Computed values

| Compound | Space group | System | Functional | Result | experiment |
|---|---|---|---|---|---|
| cesium hexafluoroosmate(V) (CsOsF6) | R-3m, rhombohedral | - | evGW@r2SCAN | calculated band gap 6.97 eV | - |
| W2ReSSe5 | Cm | -1.5% biaxial strain in the (001) plane | rev-vdW-DF2 | mean density of states in a window of roughly ±0.2 eV centred on EF 0.366 states/eV per atom; E_strained − E_unstrained 5.273 meV atom⁻¹; average in-plane normal stress (+ tensile, − compressive) -2.852 GPa | - |
| CoHf6Se2 | P-62m, hexagonal | +2.4% uniaxial deformation along [1-100] | HSE06 | mean density of states in a window of roughly ±0.2 eV centred on EF 0.401 states/eV per atom; E_strained − E_unstrained 5.292 meV atom⁻¹; σ (uniaxial, tension positive) 3.821 GPa | - |
| NbO6Pb2Y | C2/m, monoclinic | - | mBJ | conduction-band effective mass 1.00 mₑ | - |
| Ti2S | P63/mmc | on the lattice of Hf2S | HSE06 | calculated band gap 0.00 eV | unstrained Ti2S (Pnnm): band gap = 0 eV (metallic, no gap) |
| BFe2Ni | I-4, tetragonal | - | r2SCAN | magnetic moment 1.38 μ_B/atom | - |
| CuFPbSe | P4/nmm, tetragonal | - | r2SCAN | average volume per atom 18.4 Å3/atom | - |
| MgPb4SSe4 | I4/m, tetragonal | - | r2SCAN | conduction-band effective mass 0.22 mₑ | - |